{"formula": "ScMo", "sg": "Pm3̄m, #221", "xc": "linear response in LDA", "max. Stoner factor": 0.79}
{"formula": "Cs₂NaSmF₆", "sg": "Fm3̄m, #225", "xc": "hybrid DFT (HSE06)", "remark": "4f levels left out", "computed band gap Eg [eV]": 9.09}
{"formula": "ZnTi₄N₃", "sg": "P6₃/mmc, #194", "case": "(101̄2) surface plane", "xc": "DFT (LDA)", "surface energy [J/m^2]": 2.22}
{"formula": "Mg₂HgSe₃", "sg": "Cc, #9", "xc": "DFT (r2SCAN)", "modulus of rigidity (G) [GPa]": 16, "elastic modulus (E) [GPa]": 44}
{"formula": "Mg₂Si₅N₈", "sg": "Pmn2₁, #31", "case": "(101) surface plane", "xc": "DFT (r2SCAN)", "remark": "may be polar", "surface energy [J/m^2]": 2.19}
{"formula": "BiNb3O9", "sg": "P21/m", "xc": "r2SCANh", "net magnetization [μB per atom]": 0.00}
{"formula": "CdZn₃Te₄", "sg": "P4̄3m, #215", "case": "Pᵢ", "xc": "the study of a defect in DD-RSH-CAM (with r2SCAN+rVV10's lattice and size correction)", "depth of the defect donor level below the conduction band edge (DD-RSH-CAM functional) [eV]": 1.18, "defect acceptor level above the VBM (DD-RSH-CAM) [eV]": 1.32, "DD-RSH-CAM energy separation between the deepest defect level and the nearer of the VBM and CBM [eV]": 1.18}
{"formula": "Er₆CoTe₂", "sg": "Amm2, #38", "xc": "DFT-PBEsol", "remark": "4f moments left out", "net magnetization [μB per atom]": 0.00}
{"formula": "Sc3C", "sg": "R-3m", "xc": "DFT (r2SCAN)", "B0 [GPa]": 73}
{"formula": "Hf₅Co₂Te₂", "sg": "Cmcm, #63", "xc": "r2SCAN+rVV10", "formation energy per atom [eV/atom]": -0.54}
{"formula": "Ce₃FeC₃", "sg": "Cmcm, #63", "case": "(111) surface plane", "xc": "DFT (r2SCAN)", "surface energy [J/m^2]": 1.27}
{"formula": "LaNi₄Si", "sg": "Cmmm, #65", "case": "(010) surface plane, NM calculation", "xc": "DFT (r2SCAN)", "surface energy [J/m^2]": 1.71}
{"formula": "Mg₃Pt₄Ga", "sg": "I4/mmm, #139", "case": "(114) surface plane", "xc": "the study of adsorption in HSE06 (starting from r2SCAN's structures)", "E_ads(H) from HSE06 [eV]": -0.60, "CO adsorption energy (HSE06) [eV]": -1.152, "HSE06-calculated ΔE_H* − ΔE_CO* [eV]": 0.55}
{"formula": "D019 Ti₃Al", "case": "(303̄1) surface plane", "xc": "DFT (r2SCAN)", "work function [eV]": 3.88}
{"formula": "Li₆Er(BO₃)₃", "sg": "P2₁/c, #14", "xc": "DFT (r2SCAN)", "B0 [GPa]": 87}
{"formula": "Co8GaB15O32", "sg": "P1", "xc": "r2SCAN+U", "net magnetization [μB per atom]": 0.00}
{"formula": "Ca₂GaSnN", "sg": "P2₁/m, #11", "case": "(012) surface plane", "xc": "DFT (r2SCAN)", "surface energy [J/m^2]": 0.54}
{"formula": "Ba₂Mg₃F₁₀", "sg": "C2/m, #12", "xc": "hybrid DFT (HSE06)", "computed Eg (direct) [eV]": 9.61}
{"formula": "ZrZn₁₁", "sg": "I4₁/amd, #141", "xc": "DFT (r2SCAN)", "volume [Å3/atom]": 14.7}
{"formula": "La₄Zn₂N", "sg": "C2/m, #12", "case": "(100) surface plane", "xc": "DFT (r2SCAN)", "work function [eV]": 3.04}
{"formula": "ZnAl₂S₄", "sg": "I4̄, #82", "case": "(101) surface plane", "xc": "DFT (r2SCAN)", "remark": "may be polar", "surface energy [J/m^2]": 0.65}
{"formula": "Mg₂HfO₄", "sg": "C2/m, #12", "xc": "DFT (r2SCAN)", "net magnetization [μB per atom]": 0.00}
{"formula": "ZnGa₂GeN₄", "sg": "I4̄2m, #121", "xc": "HSE06 with spin-orbit coupling where it matters, over all directions", "CBM effective mass [m_e]": 0.21}
{"formula": "Sr₂Pt₄Si₂AsP", "sg": "I4̄m2, #119", "xc": "DFT (r2SCAN)", "volume [Å3/atom]": 18.8}